Computed values

1. MoO2(C2H4)Cl* on Mo(110): rev-vdW-DF2 net Bader charge of the adsorbate -2.71 e, ΔΦ (after minus before adsorption) at one adsorbate per 1.12 nm² -0.55 eV, highest harmonic vibrational frequency of the adsorbate 3009 1/cm
2. AlHI* dissociation to AlI* + H* on the IrAl(110) surface exposing both Al and Ir: r2SCAN+rVV10//rev-vdW-DF2 (remark: the same calculation in rev-vdW-DF2 missed its lab check; a bond is so stretched that an adsorbate may be little more than its pieces) activation barrier relative to the adsorbed reactant 0.14 eV
3. monoclinic HfO2 (P21/c), iron-for-hafnium substitution, charge -2, spin 2, about C1 symmetry, nucleus: O with 2 Hf at 1.99 to 2.01 Å and 1 Fe at 2.15 Å, 2.15 Å from the atom with the most spin: HSE06 p-projected spin magnetization within the atom's PAW sphere 0.034 electrons
4. (101)-oriented alpha-cristobalite SiO2 with 4.9 Q3 Si-OH surface sites per nm², gain peak (mostly the Si-H stretch of SiH3 bonded to O) in the infrared difference spectrum (after less before, reacting groups only, field normal to the surface, 20 cm-1 line width) of the step Hf-O-H* + SiH3(NiPr2) → Hf-O-SiH3* + HNiPr2 (earlier: HfCl4 binds at O-H and loses Cl as HCl, then H2O replaces the grafted group's Cl with OH, releasing HCl (three times)), A_cell = 1.6 nm²: r2SCAN+rVV10 (remark: such values missed their lab check in r2SCAN+rVV10; the product may have lower forms) ω_harm 2218 1/cm